Calculations on Si_As in In₃NAsSb [P3m1] (1 in every 4 substituted) with DFT-LDA (remark: doubtful) yield a DOS within ~0.4 eV of E_F of 0.254 states/eV per atom.

Calculations on Si_Al in S phase (MgCuAl₂) (1 in every 16 substituted) with DFT (PBEsol) yield an a-axis length of 3.960 Å, a b of 9.226 Å, a cell length c of 7.037 Å, a mean distance between the dopant and its 12 nearest neighbours of 2.818 Å and a relative change in mean atomic volume of -0.764 %.

Calculations on Ga substituting for Si (6-fold site) in Ge2SiN4 [R3m] (1 in 4) with DFT-LDA (remark: doubtful: it includes the strain energy of another functional's geometry) yield an energy of substitution of 3.71 eV.

Calculations on a 2D sheet of BiSbTe₃ [R3m] (N = 2 layers) with r2SCAN+rVV10 (remark: doubtful) yield an electron affinity (EA) of 4.25 eV.

Calculations on the (110) surface of CoNi2Cu2 [I4/mmm] (3.5 Å film) with DFT (PBEsol) yield a DOS within ~0.2 eV of E_F of 1.312 states/eV per atom, a spin polarization around the Fermi energy of -70.71 % and a highest spin moment of any atom of 1.811 μ_B.

With r2SCAN meta-GGA, we obtain for the (100) surface of TaNbN2 [Imm2] (4.4 Å film) a work function φ of 4.14 eV.

With PET-OMat-S (machine-learned potential), we obtain for the (11-20) face of YTeCl [P6₃mc] (6.4 Å thin film) a surface energy σ of 0.43 J/m².

With HSE06@PBE, we obtain for a 2D sheet of Sn₂AsBr [Pmn2₁] (N = 2 layers) a calculated energy band gap of 0.71 eV.

Calculations on a sheet of SnGeH (with Cl for the outermost H) with DFT-LDA yield a work function φ of 6.10 eV.

As measured, bulk PbBr2 (Pnma) has a band gap of 4.23 eV (from exciton spectrum). Calculations on a 2D sheet of PbBr₂ [P6₃mc] (N = 2 layers) with DFT (PBEsol) yield a calculated energy band gap of 2.64 eV.

Calculations on a 2D sheet of WMoTe₄ [Pmn2₁] (1-layer) with DFT (PBE) yield a DOS within ~0.2 eV of E_F of 0.196 states/eV per atom.

Calculations on S_C (next to 3 Nb and 3 Ti) in Ti₃NbAl₂C₂ [P3m1] (1 in every 8 substituted) with DFT (PBE) yield an energy of substitution of 0.75 eV.

Calculations on the (11-20) face of Ga₅As₂Sb₃ [R3m] (8.5 Å thin film) with DFT (PBEsol) yield an ionisation energy of 4.66 eV.

With DFT (PBE), we obtain for the (11-20) face of CoVP₂ [P6₃/mmc] (8.2 Å thin film) a work function φ of 5.00 eV.

With DFT (PBE), we obtain for InAl₃P₄ [P3m1] a heat of formation of -0.52 eV atom⁻¹.

Calculations on Al_C in CSi₇ [Pmm2] (1 in every 4 substituted) with r2SCAN+SOC (remark: doubtful) yield an energy of substitution of -0.21 eV.

Calculations on the (001) face of Ni₃Al₄ [C2/m] (13.6 Å thin film) with DFT-LDA (remark: doubtful: it includes the strain energy of another functional's geometry) yield a surface energy σ of 1.71 J/m².

Calculations on the (010) surface of ZrTi2N3 [Immm] (6.6 Å film) with DFT (PBEsol) yield a calculated energy band gap of 0.00 eV.

Calculations on Sc₃NSe₃ [P-62m] with SCAN yield a DOS within ~0.4 eV of E_F of 0.054 states/eV per atom.

With DFT-LDA, we obtain for the (010) face of SnSi₂Ge₃ [Imm2] (6.0 Å thick hydrogen-passivated film) a surface energy referenced to the bulk and molecular H₂ of 0.194 J/m².

With HSE06@PBE, we obtain for GaAl₂PAs₂ [P3m1] a calculated width of the largest electronic gap close to E_F of 2.005 eV and a calculated electronic gap between occupied and empty levels of 2.005 eV.

Calculations on the (11-20) face of SrCu₂Ga [R-3m] (8.5 Å thin film) with DFT (PBEsol) yield an average distance from each atom to its closest neighbor of 2.577 Å, a film thickness measured between the outermost atomic centers of 6.606 Å and a minimum nearest-neighbour distance of 2.413 Å.

With r2SCAN meta-GGA, we obtain for GaAlNAs [R3m] a DOS within ~0.2 eV of E_F of 0.113 states/eV per atom.

With PBE+D3(BJ), we obtain for V_Mo× (site 1 of 3) in NbMo₃S₇Se [P3m1] (vs. pure elements, 36 atoms/cell) a defect formation energy of 5.77 eV.

With PET-MAD-S 1.6+D3(BJ) (machine-learned potential), we obtain for In₄Se₃S [Pmn2₁] a heat of formation of -0.69 eV atom⁻¹.

With DFT (PBE), we obtain for the (001) surface of Ge [P43212] (5.4 Å film, hydrogen-capped) an electron affinity (EA) of 3.44 eV.

Calculations on the (010) face of Mo₃Al [Immm] (6.6 Å thin film) with DFT-LDA (remark: doubtful: it includes the strain energy of another functional's geometry) yield a surface energy σ of 2.80 J/m².

With DFT (PBE), we obtain for V_N× in w-AlN (36-atom supercell) a total magnetization of the cell of 1 μ_B and a highest spin moment of any atom of 0.022 μ_B.

Calculations on HfSnO₄ [Cmmm] with DFT (PBE) (remark: doubtful: it includes the strain energy of another functional's geometry) yield a heat of formation of -2.47 eV atom⁻¹.

With PBE+D3(BJ), we obtain for P_S (site 3 of 3) in W₂S₃Se [P3m1] (1 in every 12 substituted) an a-axis length of 3.196 Å, a cell length c of 12.11 Å, a mean distance between the dopant and its 3 nearest neighbours of 2.425 Å and a relative change in mean atomic volume of -0.772 %.

Calculations on the (100) face of Ni₂B [I4/mcm] (7.4 Å thin film) with DFT-LDA yield a DOS within ~0.2 eV of E_F of 0.682 states/eV per atom.

Calculations on SnGeBi2Sb2Te8 [P2] with PW91 (remark: doubtful: it includes the strain energy of another functional's geometry) yield a heat of formation of -0.09 eV atom⁻¹.